BaPbO2 (P4/mmm); MACE-MPA-0 (machine-learned potential); E_form -1.84 eV per atom
NbCo3Si5 (I-4m2); r2SCAN+rVV10; E_form -0.42 eV per atom
Bi3SbSeTe5 (R3m), at 1 GPa; r2SCAN+D3(BJ); V/N 32.3 Å^3/atom
VFe2Pd6 (Fmmm), under uniaxial strain of -3% in the [001] direction, other dimensions fixed; PBEsol (remark: doubtful); mean nearest-neighbour (NN) spacing 2.569 Å; shortest bond length from Pd to its first coordination sphere 2.567 Å; distance from Pd to its farthest first-shell neighbor 2.811 Å
InB3N4 (R3m); PET-OMAD-S (machine-learned potential); G_H 146.2 GPa; Hill-averaged Young's modulus 368.2 GPa; elastic tensor component C11 423.7 GPa; elastic tensor component C12 96.77 GPa; elastic tensor component C13 185.2 GPa; elastic tensor component C33 570.4 GPa
ordered Mg0.5Zn0.5GeO2 (Pmm2); HSE06+D3(BJ) (remark: doubtful: it includes the strain energy of another functional's geometry); E_form -1.38 eV per atom
RuCu2 (P-3m1); LDA; electronic density of states near the Fermi level (within about 0.2 eV) 0.854 states/eV per atom; average band velocity magnitude at E_F 4.304 10⁵ m/s
AlB5N6 (P3m1); PBEsol; V/N 6.6 Å^3/atom
LaAlO (P4/nmm), +1% biaxial strain in the (001) plane; HSE06; electronic density of states near the Fermi level (within about 0.2 eV) 0.386 states/eV per atom
Ti3Sn (Pm-3m), (110) in-plane biaxial strain of -2.4%; rev-vdW-DF2; electronic density of states near the Fermi level (within about 0.2 eV) 1.486 states/eV per atom; strain energy 15.99 meV/atom; average of the two in-plane principal stresses (tension taken as positive) -5.817 GPa
TiTa2NbO8 (C222); SOGGA; V/N 11.5 Å^3/atom
Ta5W2 (C2/m); vdW-DF3-opt2; V/N 17.2 Å^3/atom